8-formula-unit perovskite CaTiO3 cell containing 2 Y in place of Ti and 1 vacant O site, minimum-energy configuration among those sampled, fully optimized, P1 symmetry, a ≤ b ≤ c in pseudocubic notation by LDA (remark: the same calculation in r2SCAN+rVV10 missed its lab check; the cell is polar, so this may be a frozen ferroelectric's response) -> soft-mode frequency (E ∥ b) 118 1/cm